DFT results

Formula	Symmetry	Theory	Average altermagnetic spin splitting (HSE06) [eV]
monoclinic KMoF4	P21	a study of an altermagnet's splitting in HSE06 (with r²SCAN's k-mesh correction)	0.010
tetragonal Ir2ReO6	P42/mnm	a test of r²SCAN's magnetic order (no splitting calculated)	0.000